{"formula": "anatase TiO2 with 1 Mg for Ti and 2 F for O in 16 formula units", "case": "lowest arrangement found, stress-free, space group C2", "xc": "DD-PBE0 on r²SCAN+rVV10 geometries", "remark": "not checked against measurements", "calculated band gap [eV]": 3.60}
{"formula": "molybdenum (111) substrate carrying an adsorbed layer of atomic bromine", "case": "slab area 1.2 × 10⁻¹⁴ cm² per cell", "xc": "RPBE//rev-vdW-DF2", "remark": "lies above a mixture of thinner and denser layers in rev-vdW-DF2", "ΔEf per adsorbate at 2.5 nm^-2 vs. Br₂(g), mean [eV]": -2.46}
{"formula": "aqueous [AuBr3(H2O)]", "case": "square planar, singlet", "xc": "B3LYP-D4/C-PCM with 12 explicit outer waters", "mean bond length ⟨Au–Br⟩ [Å]": 2.466, "mean Au–O(H2O) bond length [Å]": 2.076, "number of solute–H···OH₂ hydrogen bonds to the outer waters": 2, "number of HOH···solute hydrogen bonds from the outer waters": 3}
{"formula": "gas-phase reaction Se(tBu)2 → Se(tBu) + tBu", "xc": "a collision-limit estimate on ωB97M(2)//PBE0-D3(BJ)", "remark": "not checked against measurements", "log10 of an upper bound on the high-pressure rate constant in s⁻¹ at 200 °C": -6.5, "log10 of an upper bound on the high-pressure rate constant in s⁻¹ at 300 °C": -1.8, "log10 of an upper bound on the high-pressure rate constant in s⁻¹ at 400 °C": 1.5}
{"formula": "cyclo[C(CH2CH3)CH2CH2CHCHCH] adsorbed on Ru(10-15)", "xc": "detailed balance with unit sticking on r²SCAN+rVV10//rev-vdW-DF2", "remark": "the same calculation in rev-vdW-DF2 missed its lab check on binding energies", "log10 of the rate constant for desorption in s⁻¹ at 200 °C": -20.0, "log10 of the rate constant for desorption in s⁻¹ at 300 °C": -13.3, "log10 of the rate constant for desorption in s⁻¹ at 400 °C": -8.6}
{"formula": "ZrO₂", "sg": "Pca2₁", "case": "indium substituting for zirconium (InZr)", "xc": "r²SCAN with HSE06 band edges + a polaron self-interaction correction", "remark": "a charge may not be stable; such peaks were too low in GaN; this method missed its lab check on levels", "PL peak position for radiative electron capture by the 0 charge state [eV]": 3.63}
{"formula": "hydroxylated α-cristobalite SiO₂(101) (single silanols, 4.9 OH/nm²)", "case": "Si atom (in a molecule with no bond to the surface; bonded to 4 O) of intact adsorbed Si(OEt)4, surface coverage 0.61 nm⁻²", "xc": "r²SCAN ΔSCF on r²SCAN+rVV10 geometries", "remark": "its lab check passed, but had no case like this", "Si 2p3/2 core-level binding energy (CLBE, from the surface's pre-adsorption vacuum level, aligned to one measured peak) [eV]": 108.39, "silicon 2p3/2 core-electron binding energy shift (ΔCEBE) from the same level in the substrate [eV]": -0.26, "initial-state Si 2p3/2 chemical shift referenced to the substrate signal [eV]": -0.19, "Si 2p3/2 final-state shift vs. the substrate line [eV]": -0.07}
{"formula": "amorphous Al2O3 on amorphous InGaZn4O7", "case": "O atom (bonded to 4 Zn at 1.93 to 2.28 Å; 1.4 Å into the amorphous InGaZn4O7 from the interface) in a stack", "xc": "PBEsol ΔSCF on HSE06 geometries", "remark": "atoms' shifts narrowly missed their lab check; one small model of the interface", "O 1s BE shift (reference: mean peak position inside the amorphous InGaZn₄O₇ film) [eV]": -0.34, "O 1s binding energy shift without final-state screening, measured from the average line inside the amorphous InGaZn₄O₇ [eV]": -0.44, "O 1s final-state shift vs. the mean BE inside the a-InGaZn₄O₇ layer [eV]": 0.10}
{"formula": "Mo(CO)₆ on the 2×1 reconstructed Ge(100) surface terminated by one H per dimer atom", "case": "associative (non-dissociative) adsorption at 0.78 nm⁻²", "xc": "r²SCAN+rVV10", "surface deformation energy [eV]": 0.00, "E_def(adsorbate) [eV]": 0.01, "ΔE_int of the deformed adsorbate and slab [eV]": -0.46, "E_ads,nl (nonlocal dispersion part of the adsorption energy) [eV]": -0.36}
{"formula": "gas-phase reaction Hf(NMe2)3(OCH2CF3) → Hf(NMe2)3 + OCH2CF3", "xc": "a collision-limit estimate on r²SCAN-D4//PBE0-D3(BJ)", "remark": "not checked against measurements", "log10 of an upper bound on the high-pressure rate constant in s⁻¹ at 200 °C": -35.2, "log10 of an upper bound on the high-pressure rate constant in s⁻¹ at 300 °C": -25.5, "log10 of an upper bound on the high-pressure rate constant in s⁻¹ at 400 °C": -18.7}
{"formula": "gaseous GeCl2(OEt)", "case": "name: dichloro(ethoxo)germanium", "xc": "binary-encounter-Bethe (BEB) theory on Hartree-Fock orbitals with an ωB97M-V threshold", "remark": "not checked against measurements", "peak electron-impact TICS [Å²]": 15.3, "E(σ_max) for electron-impact ionization [eV]": 76}
{"formula": "gaseous ZrCl(NH2)3", "case": "name: triamidochlorozirconium", "xc": "PBE0-D3(BJ)//ωB97X-D3(BJ)", "remark": "not checked against measurements; the ion is at best metastable; a dipole-bound anion wouldn't show in this basis", "electron affinity E(optimized neutral) − E(optimized anion) [eV]": -0.16}